Simulation summary

rocksalt InSe was studied in r²SCAN+D3(BJ) (remark: doubtful: it includes the strain energy of another functional's geometry), where its formation enthalpy equals -0.6 eV atom⁻¹. As measured, InSe (phase not stated) has a formation enthalpy of -28 kcal/mol (298 K).
TaBiYKO6 (#99) was studied in AM05, where its electron band mass equals 0.46 mₑ.
Within MS2, hafnium platinum silicide (Hf4PtSi3) (#6) is found to have a D(E) averaged from about 0.2 eV below to about 0.2 eV above EF of 0.560 states/eV per atom.
Zn4GeSiO8 (#82) was studied in PBE (remark: doubtful), where its hole effective mass (harmonic mean over directions) equals 3.000 mₑ.